DFT results

Formula & Case & Functional & Remark & C_Q(¹⁷O) [MHz] & Asymmetry parameter η of the electric field gradient tensor \\
\hline
low-density a-InGaZnO4 model with ρ = 5.24 g·cm⁻³ & O atom (bonded to 2 In and 1 Zn at 1.97 to 2.06 Å), no defects, quench #2 & DFT (r2SCAN) & such values missed their lab check; a learned potential made the glass & 4.99 & 0.35 \\